We ran r2SCAN, against HSE06's band edges on a Zn dopant on an Al site (ZnAl) in Al4C2SeS (I-4) and found that its acceptor level above the VBM is 0.91 eV, its ionization energy of the deepest defect level, measured from the nearer band edge is 0.91 eV, its defect emission peak energy is 1.06 eV and its classical capture barrier height in the configuration coordinate diagram is 0.85 eV.
When a Na dopant on a Zn site (NaZn) in MgZnSn2As4 (I-4) is calculated with a hydrogen-like model (on r2SCAN+rVV10's band mass) (remark: a hydrogen-like estimate), the acceptor level above the VBM is 0.02 eV and the ionization energy of the deepest defect level, measured from the nearer band edge is 0.02 eV.
When a Si dopant on an As site (SiAs) in MgCdSn2As4 (I-4) is calculated with r2SCAN+rVV10, against HSE06's band edges, the acceptor level above the VBM is 0.22 eV and the ionization energy of the deepest defect level, measured from the nearer band edge is 0.22 eV.
We ran a hydrogen-like model (on r2SCAN+rVV10's band mass) on N in an interstitial position (N_i) in TiS2 (R-3m) (remark: a hydrogen-like estimate) and found that its acceptor level above the VBM is 0.00 eV and its ionization energy of the deepest defect level, measured from the nearer band edge is 0.00 eV.
When Ga on Ti's site in TiSnO4 (Cmmm) is calculated with r2SCAN, against HSE06's band edges, the acceptor level above the VBM is 0.63 eV and the ionization energy of the deepest defect level, measured from the nearer band edge is 0.63 eV.
When interstitial Cl in Ca3SbBO3 (P63/mmc) is calculated with r2SCAN, against HSE06's band edges, the acceptor level above the VBM is 1.13 eV and the ionization energy of the deepest defect level, measured from the nearer band edge is 1.13 eV.
When Cr on Ge's site in MgGeAs2 (I-42d) is calculated with r2SCAN, against HSE06's band edges, the acceptor level above the VBM is 0.94 eV and the ionization energy of the deepest defect level, measured from the nearer band edge is 0.57 eV.
When a Na dopant on a Mg site (NaMg) in MgZnTe2 (P-4m2) is calculated with r2SCAN+rVV10, against HSE06's band edges, the acceptor level above the VBM is 0.49 eV and the ionization energy of the deepest defect level, measured from the nearer band edge is 0.49 eV.
We ran a hydrogen-like model (on r2SCAN's band mass) on a Mg dopant on a Ga site (MgGa) in Ga2BiP (I-42d) (remark: a hydrogen-like estimate) and found that its acceptor level above the VBM is 0.01 eV and its ionization energy of the deepest defect level, measured from the nearer band edge is 0.01 eV.
When a Ni dopant on a Si site (NiSi) in Ag2SiSe3 (Cmc21) is calculated with r2SCAN+rVV10, against HSE06's band edges, the acceptor level above the VBM is 0.48 eV and the ionization energy of the deepest defect level, measured from the nearer band edge is 0.48 eV.
We ran a hydrogen-like model (on r2SCAN+rVV10's band mass) on a P dopant on a Se site (PSe) in ScInSe2 (R-3m) (remark: a hydrogen-like estimate) and found that its acceptor level above the VBM is 0.00 eV and its ionization energy of the deepest defect level, measured from the nearer band edge is 0.00 eV.
When F in an interstitial position (F_i) in Cu2HgSnSe3S (Cm) is calculated with a hydrogen-like model (on r2SCAN's band mass) (remark: a hydrogen-like estimate), the acceptor level above the VBM is 0.07 eV and the ionization energy of the deepest defect level, measured from the nearer band edge is 0.07 eV.
When a Li dopant on a Ga site (LiGa) in ZB GaAs is calculated with a hydrogen-like model (on r2SCAN's band mass) (remark: a hydrogen-like estimate), the acceptor level above the VBM is 0.03 eV and the ionization energy of the deepest defect level, measured from the nearer band edge is 0.12 eV.
We ran r2SCAN, against HSE06's band edges on Bi on Te's site in CuAlTe2 (I-42d) and found that its acceptor level above the VBM is 0.81 eV and its ionization energy of the deepest defect level, measured from the nearer band edge is 0.81 eV.
We ran r2SCAN+rVV10, against HSE06's band edges on an As dopant on a Te site (AsTe) in CdZn4Te5 (P3m1) and found that its acceptor level above the VBM is 0.51 eV and its ionization energy of the deepest defect level, measured from the nearer band edge is 0.51 eV.
We ran r2SCAN, against HSE06's band edges on a Cr dopant on a Ge site (CrGe) in chalcopyrite-type ZnGeP2 and found that its acceptor level above the VBM is 1.16 eV, its ionization energy of the deepest defect level, measured from the nearer band edge is 0.73 eV, its defect emission peak energy is 0.98 eV and its classical capture barrier height in the configuration coordinate diagram is 1.36 eV.
When Co in an interstitial position (Co_i) in SnGeTe2 (Pm) is calculated with r2SCAN+rVV10, against HSE06's band edges, the acceptor level above the VBM is 0.05 eV and the ionization energy of the deepest defect level, measured from the nearer band edge is 0.05 eV.
When an Ag dopant on a Mg site (AgMg) in Mg3Se2S (Cc) is calculated with r2SCAN+rVV10, against HSE06's band edges, the acceptor level above the VBM is 1.66 eV and the ionization energy of the deepest defect level, measured from the nearer band edge is 1.66 eV.
When substitutional Cr (CrSi) in Si-I is calculated with r2SCAN, against HSE06's band edges, the acceptor level above the VBM is 1.00 eV and the ionization energy of the deepest defect level, measured from the nearer band edge is 0.15 eV.